1. Hf3 N1 Zr6 (space group Cmc2<sub>1</sub>, #36), (1 1 0) slab, thickness t = 8.3 Å: HSE06 hybrid DFT calculated band gap 0.0 eV
2. Al1 Ga1 In2 Se6 (space group C2/c, #15), (1 1 0) slab, thickness t = 8.7 Å: HSE06 hybrid DFT calculated band gap 2.3 eV
3. Ag2 Ca1 Mg5 (space group Immm, #71), (0 1 0) slab, thickness t = 13.0 Å: r2SCAN+D3(BJ)-ATM calculated band gap 0.0 eV
4. In5As2P2Sb (space group P1): BLYP calculated band gap 0.0 eV
5. Co1 Cu2 Mo1 Nb3 Ni1 (space group Pmm2, #25): HSE06 hybrid DFT calculated band gap 0.0 eV
6. Ag5 Au4 In1 (space group C2/m, #12), (1 0 0) slab, thickness t = 7.2 Å: HSE12 calculated band gap 0.0 eV
7. Cd3Hg2S4Te (space group Imm2), (010) surface, 8.5 Å film: HISS calculated band gap 1.6 eV
8. Mg1 O6 Ti2 Zn1 (space group R3, #146): Hartree-Fock calculated band gap 14.2 eV
9. Ag1 In1 Te3 Zr1 (space group P2<sub>1</sub>/m, #11): r2SCAN meta-GGA calculated band gap 0.2 eV
10. As1 Ir1 Sb1, (001) film, ≈9-Å-thick layer, indices in the ordered crystal's lattice basis: HSE12 calculated band gap 0.0 eV
11. Pd2AuAg2In2 (space group C2/m): HSE03 calculated band gap 0.0 eV
12. Bi1 In2 Sb1 Te6 (space group Pm, #6), sheet, 1 ML: HSE06+D3 calculated band gap 1.0 eV
13. Cd1 In1 Na1 S4 Zn1 (space group Cm, #8): MS0 calculated band gap 1.8 eV
14. Cu1 Pd2 Sn4 (space group R-3m, #166), (10-11) slab, thickness t = 11.0 Å: HSEsol calculated band gap 0.0 eV
15. Ca2 O3 S3 Ti2 (space group Fmm2, #42): evGW0@r2SCAN calculated band gap 2.5 eV
16. AuAg2 (space group Immm), (100) surface, 7.1 Å film: MS0 calculated band gap 0.0 eV
17. Ge2 Hf1 O8 Sn1 (space group Cmmm, #65), (1 0 0) slab, thickness t = 9.7 Å: HSE06 hybrid DFT calculated band gap 2.5 eV
18. FeAuZn (space group P4/nmm), (101) surface, 11.3 Å film: HSE06 hybrid DFT calculated band gap 0.0 eV
19. Mo1 Nb2 V1 (space group F-43m, #216), (1 1 0) slab, thickness t = 6.7 Å: HSE06 hybrid DFT calculated band gap 0.0 eV
20. Mo3 S4 Se6 W2 (space group Cm, #8), sheet, thickness of 2 layers: HSE06+D3(BJ) calculated band gap 1.7 eV
21. K2 Se4 Tl1 V1 (space group I-42m, #121), (0 0 1) slab, thickness t = 7.6 Å: HSE06 hybrid DFT calculated band gap 2.3 eV
22. Cl4 Cu2 K1 Tl1 (space group I222, #23): HSE06 hybrid DFT calculated band gap 4.0 eV
23. cesium silver bismuth chloride (Cs<sub>2</sub>AgBiCl<sub>6</sub>) (space group I4/m, #87): HSE06 hybrid DFT calculated band gap 2.8 eV; vs experiment: Cs2AgBiCl6 (double perovskite, Fm-3m): band gap 2.77 eV
24. Pt2 Ti1 (space group Immm, #71), (0 1 0) slab, thickness t = 11.3 Å: HSE03+SOC calculated band gap 0.0 eV